Computed values

We ran r²SCAN on Cu2ZnSiTe2S2 in Fmm2 and found that its ΔH_f is -0.4 eV per atom. We ran r²SCAN on Au5Ag in Cm and found that its ΔH_f is 0.0 eV per atom. We ran r²SCAN on Fe64MnSi63 in Pm-3m (without spin polarization) and found that its ΔH_f is -0.3 eV per atom. When A15 AuNb3 is calculated with r2SCAN+rVV10, the ΔH_f is -0.1 eV per atom. When Nd2AlGe6 in C2/m is calculated with r²SCAN, the ΔH_f is -0.5 eV per atom. We ran r2SCAN+rVV10 on ordered Ta0.5Nb0.5S2 in Pm and found that its ΔH_f is -1.2 eV per atom. We ran r²SCAN on CaIrGa in Pnma and found that its ΔH_f is -0.7 eV per atom. When MoZrN in P4/nmm is calculated with r²SCAN, the ΔH_f is -1.3 eV per atom. We ran r²SCAN on Ca2Al3Si in R-3m and found that its ΔH_f is -0.4 eV per atom. When Zn26SnS27 in F-43m is calculated with r2SCANh, the ΔH_f is -1.0 eV per atom. We ran LDA on Pt3NiSi4 in P2_1/m and found that its ΔH_f is -0.7 eV per atom. We ran r²SCAN on Ga3Cu2Ho3 in Cmcm and found that its ΔH_f is -0.6 eV per atom. We ran optB86b-vdW on ScAsTe in P4/nmm and found that its ΔH_f is -1.0 eV per atom. We ran r2SCAN+rVV10 on monoclinic NbTe2 in C2/m and found that its ΔH_f is -0.5 eV per atom. We ran r²SCAN on Zn11Ba in I4_1/amd and found that its ΔH_f is -0.2 eV per atom. When Zn3Ag4 in I4/mmm is calculated with r2SCAN+rVV10, the ΔH_f is 0.0 eV per atom. When Pd3Cd in I4/mmm is calculated with r²SCAN, the ΔH_f is -0.3 eV per atom. We ran r²SCAN on PtTa5 in C2/m and found that its ΔH_f is -0.3 eV per atom. When Al3NiTi2 in P6_3/mmc is calculated with r²SCAN, the ΔH_f is -0.5 eV per atom. When Ga2BaSiSe6 in P1 is calculated with r2SCAN+rVV10, the ΔH_f is -1.1 eV per atom. We ran r²SCAN on Ga3Co2Sr in Cmcm and found that its ΔH_f is -0.3 eV per atom. When Au2PbP2 in Cmcm is calculated with r²SCAN, the ΔH_f is -0.2 eV per atom. When InZnPTe in R3m is calculated with r2SCAN+rVV10, the ΔH_f is -0.4 eV per atom. We ran r2SCAN+rVV10 on AgPS in Pnma and found that its ΔH_f is -0.1 eV per atom.